{"compound": "vapor-phase ligand metathesis of SnCl2 with Al(C2H5)3 giving Sn(C2H5)Cl and Al(C2H5)2Cl", "method": "ωB97X-D3(BJ)", "distance between the newly bonded Sn and C atoms in the first product [angstrom]": 2.17, "MBO of the newly formed Sn–C bond in product 1": 1.01, "Sn Hirshfeld charge (first product) [e]": 0.41, "new Al–Cl bond length in the second product [angstrom]": 2.11, "Mayer bond order of the new Al-Cl bond in the second product": 1.14, "Al Hirshfeld charge (product 2) [e]": 0.56}